Bis(ethylcyclopentadienyl)ruthenium adsorbed on bare TiC(100) (1.21 nm² cell) was studied in transition-state theory on r2SCAN+rVV10 (remark: not checked against measurements), where its activation energy of non-dissociative desorption at 250 °C (Arrhenius) equals 0.91 eV, its log10 of the prefactor of molecular desorption in s⁻¹ at 250 °C equals 17.8, its log10 of the molecular desorption rate constant in s⁻¹ at 150 °C equals 7.0, its log10 of the molecular desorption rate constant in s⁻¹ at 250 °C equals 9.1, its log10 of the molecular desorption rate constant in s⁻¹ at 350 °C equals 10.5 and its log10 of the molecular desorption rate constant in s⁻¹ at 450 °C equals 11.5. Within transition-state theory on r2SCAN+rVV10, the reaction Hf(NMe2)4 → C8H23HfN4* + H* (by C-H scission; Hf(NMe2)4 = tetrakis(dimethylamido)hafnium) at a full inhibitor layer of phenylphosphonic acid (bound by PhPO3H2 → PC6H6O3* + ½ H2; 2.0 per nm²) on clean (110) surface of tungsten (supercell area 1.48 nm², p_gas = 10 Pa) (remark: not checked against measurements; an unconfirmed saddle; other bonds change too; the true top may be higher; with estimated vibrations) is found to have a log10 of the frequency factor for reaction of the adsorbed molecule in s⁻¹ at 250 °C of 8.5 and a decadic logarithm of the rate coefficient in s⁻¹ for reaction out of the adsorbed state at 250 °C of 11.1. The reaction Mo(CO)6 → Mo(CO)5* + CO at a full inhibitor layer of (dimethylamino)dimethyl(octyl)silane (bound by SiMe2(nOct)(NMe2) + H* → SiC10H23* + C2H7N; 2.8 per nm²) on non-crystalline SiO₂ with 4.1 surface OH groups per square nanometer (surface cell area 1.45 nm²) was studied in rev-vdW-DF2//r2SCAN+rVV10 (remark: not checked against measurements; one patch of a glass that a learned potential made; the slab has a lower form), where its reaction energy with the products still adsorbed, referenced to the separated reactants equals 2.54 eV. The reaction O-H* + MoO2(acac)2 → O-MoO2(acac)* + Hacac (MoO2(acac)2 = bis(acetylacetonato)dioxomolybdenum) on TiN(111), with a full layer of O in the places of the next N, and H on one O in three (1.62 nm² cell) was studied in RPBE//r2SCAN+rVV10 (remark: not checked against measurements; a structure isn't fully relaxed; other bonds change too), where its reaction energy with the products still adsorbed, referenced to the separated reactants equals 1.12 eV and its product desorption energy equals -0.60 eV. The reaction Hf(NEtMe)4 → Hf(NEtMe)3* + NEtMe* (Hf(NEtMe)4 = tetrakis(ethylmethylamido)hafnium) on bare NiAl(110) surface (supercell area 0.92 nm², p_gas = 10 Pa) was studied in transition-state theory on optB88-vdW//r2SCAN+rVV10 (remark: r2SCAN+rVV10 missed its lab check on sticking probabilities; crowded by its periodic images), where its decadic logarithm of the rate coefficient in s⁻¹ for reaction out of the adsorbed state at 250 °C equals 7.1. Within transition-state theory on optB88-vdW//r2SCAN+rVV10, the reaction Mo(CO)6 → Mo(CO)5* + CO on clean amorphous HfO₂ (supercell area 1.19 nm², p_gas = 10 Pa) (remark: r2SCAN+rVV10 missed its lab check on sticking probabilities; one patch of a glass that a learned potential made) is found to have a k_B T² d ln k/dT for the reaction from the adsorbed state at 250 °C of 0.88 eV, a decadic logarithm of the rate coefficient in s⁻¹ for reaction out of the adsorbed state at 250 °C of 4.1, a log10(k_rev/s⁻¹) at 250 °C of 6.4 and a base-10 logarithm of the reactive sticking coefficient, 250 °C of -4.1. The reaction Mo(cht)(CO)3 → C10H7MoO3* + H* (by C-H scission, on the surface's metal atoms; Mo(cht)(CO)3 = tricarbonyl(cycloheptatriene)molybdenum) on bare cubic TaN(100), distorted (1.54 nm² cell) was studied in r2SCAN+rVV10 (remark: not checked against measurements; its electronic state is in doubt; the ideal slab's distortion is peculiar to this cell), where its reaction energy with the products still adsorbed, referenced to the separated reactants equals -3.86 eV. The initial uptake of (cyclopentadienyl)trimethoxohafnium with no inhibitor on Cu(111) (clean) vs. a-Al₂O₃ (7.2 OH nm⁻²) (gas-phase precursor at a pressure of 10 Pa) was studied in transition-state theory on optB88-vdW//r2SCAN+rVV10 (no better than guessing on published processes) (remark: r2SCAN+rVV10 missed its lab check on sticking probabilities; first steps on ideal surfaces, not a film's selectivity; one patch of a glass that a learned potential made; the limits are for a further step that takes 1 s or no time; the slab has a lower form; this approach missed its lab check on selectivity), where its lower estimate of log10 of the relative uptake rate, Cu(111) vs. Al₂O₃, at T = 150 °C equals -5.4 and its lower estimate of log10 of the relative uptake rate, Cu(111) vs. Al₂O₃, at T = 350 °C equals -7.3.